Simulation summary

1. tetragonal Zr4CuAg (P4/mmm): DFT-r2SCAN nearest neighbours (Zr–Cu) 2.85 Å, nearest neighbours (Zr–Ag) 3.02 Å
2. rhombohedral Li3CaReN3 (R-3): DFT-r2SCAN electron mass (in the ab plane) 0.96 m_e, electron mass (along c) 1.1 m_e